crystal; space group; system; theory; remark; result
α-silicon nitride; #159; point defect Fe_i, in the growth limit that most favours this defect; r2SCAN with HSE06 band edges; further charges may be stable; "charge-state +3 formation energy (EF at the VB maximum) -1.31 eV; charge-state +2 formation energy (EF at the VB maximum) -1.62 eV; charge-state +1 formation energy (EF at the VB maximum) 0.16 eV; charge-state 0 formation energy (EF at the VB maximum) 5.01 eV; charge-state -1 formation energy (EF at the VB maximum) 9.88 eV; charge-state -2 formation energy (EF at the VB maximum) 14.46 eV"
LaAg3P2S8; C2/c; Mg on La's site, in the growth that favours it most; r2SCAN with HSE06 band edges; -; "charge-state +1 formation energy (EF at the VB maximum) 1.29 eV; charge-state 0 formation energy (EF at the VB maximum) 0.80 eV; charge-state -1 formation energy (EF at the VB maximum) 1.54 eV"
Ag2HgS2SnTe2; #5; point defect H_i, in the growth limit that most favours this defect; r2SCAN+rVV10 with HSE06 band edges; -; "charge-state +1 formation energy (EF at the VB maximum) 0.60 eV; charge-state 0 formation energy (EF at the VB maximum) 1.24 eV; charge-state -1 formation energy (EF at the VB maximum) 2.42 eV"
Be2N3P; #36; point defect Li_Be, in the growth limit that most favours this defect; r2SCAN with HSE06 band edges; further charges may be stable; "charge-state 0 formation energy (EF at the VB maximum) 2.51 eV; charge-state -1 formation energy (EF at the VB maximum) 3.88 eV"
AlInN2; #33; point defect N_i, chemical potentials set by the host's decomposition products; r2SCAN with HSE06 band edges; -; "charge-state +3 formation energy (EF at the VB maximum) 1.47 eV; charge-state +1 formation energy (EF at the VB maximum) 2.22 eV; charge-state 0 formation energy (EF at the VB maximum) 4.35 eV; charge-state -1 formation energy (EF at the VB maximum) 7.18 eV"
B-Ta2O5; C2/c; interstitial H, in the growth that favours it most; r2SCAN with HSE06 band edges; -; "charge-state +1 formation energy (EF at the VB maximum) -2.47 eV; charge-state -1 formation energy (EF at the VB maximum) 6.15 eV"
LN-type zinc metastannate; -; point defect Pm_Zn, in the growth limit that most favours this defect; r2SCAN with HSE06 band edges; -; "charge-state +1 formation energy (EF at the VB maximum) -1.90 eV; charge-state 0 formation energy (EF at the VB maximum) 1.23 eV"
silver metasilicate; #19; point defect Sr_Ag, Wyckoff 4a, (x, y, z) = (0.1, 0.13, 0.62), μi fixed by the compound's decomposition products; r2SCAN with HSE06 band edges; further charges may be stable; "charge-state +1 formation energy (EF at the VB maximum) 0.28 eV; charge-state 0 formation energy (EF at the VB maximum) 2.21 eV"
SrAl2S4; Fddd; interstitial S, in the growth that favours it most; r2SCAN with HSE06 band edges; -; "charge-state +2 formation energy (EF at the VB maximum) -0.28 eV; charge-state +1 formation energy (EF at the VB maximum) 0.28 eV; charge-state 0 formation energy (EF at the VB maximum) 1.01 eV; charge-state -1 formation energy (EF at the VB maximum) 4.04 eV; charge-state -2 formation energy (EF at the VB maximum) 6.21 eV"
3R-molybdenum diselenide; -; point defect Vac_Mo, in the growth limit that most favours this defect; r2SCAN+rVV10 with HSE06 band edges; -; charge-state -4 formation energy (EF at the VB maximum) 7.76 eV
spinel zinc thioaluminate; -; point defect N_S, in the growth limit that most favours this defect; r2SCAN with HSE06 band edges; further charges may be stable; "charge-state +1 formation energy (EF at the VB maximum) 2.75 eV; charge-state 0 formation energy (EF at the VB maximum) 3.04 eV; charge-state -1 formation energy (EF at the VB maximum) 3.74 eV"
orthorhombic-I ZrO2; Pbca; Al on Zr's site, in the growth that favours it most; r2SCAN with HSE06 band edges; -; "charge-state +2 formation energy (EF at the VB maximum) 0.39 eV; charge-state +1 formation energy (EF at the VB maximum) 1.42 eV; charge-state 0 formation energy (EF at the VB maximum) 3.13 eV; charge-state -1 formation energy (EF at the VB maximum) 4.23 eV"
Cd2SSe2Zn; #36; point defect F_Se, in the growth limit that most favours this defect; r2SCAN+rVV10 with HSE06 band edges; -; "charge-state +1 formation energy (EF at the VB maximum) -0.20 eV; charge-state 0 formation energy (EF at the VB maximum) 1.67 eV; charge-state -1 formation energy (EF at the VB maximum) 3.04 eV"
MoO3-II; P21/m; F on O's site, site 2e at 0.6 0.25 0.18, in equilibrium with the phases into which the crystal would decompose; r2SCAN+rVV10 with HSE06 band edges; further charges may be stable; "charge-state +1 formation energy (EF at the VB maximum) -2.08 eV; charge-state 0 formation energy (EF at the VB maximum) 0.05 eV"
BaO11Ta2V2; #166; point defect Va_O, 9d site (0.5, 0, 0.5), growth conditions most favorable to the defect; r2SCAN with HSE06 band edges; "further charges may be stable; By its imaginary polar vibration the perfect crystal would distort at 0 K, and these numbers are for the undistorted form"; "charge-state +2 formation energy (EF at the VB maximum) -4.09 eV; charge-state +1 formation energy (EF at the VB maximum) -0.85 eV"
wurtzite beryllium selenide; #186; point defect Vac_Be, in the growth limit that most favours this defect; r2SCAN with HSE06 band edges; further charges may be stable; "charge-state +2 formation energy (EF at the VB maximum) 2.81 eV; charge-state -1 formation energy (EF at the VB maximum) 2.64 eV; charge-state -2 formation energy (EF at the VB maximum) 4.09 eV"